## decomposition of surface-bound SiC to surface-bound carbon and silicon atoms on aluminum/cobalt-terminated CoAl(110)
r²SCAN+rVV10//rev-vdW-DF2 results
remark: not checked against measurements; the slab's lower magnetic state isn't used
reaction energy (each species adsorbed separately): -0.71 eV

## decomposition of surface-bound SiBr3N(CH3)2 to surface-bound N(CH3)2 and SiBr3 on silicon-terminated tetragonal WSi2(112)
optB88-vdW//rev-vdW-DF2 results
remark: not checked against measurements
reaction energy (each species adsorbed separately): -1.09 eV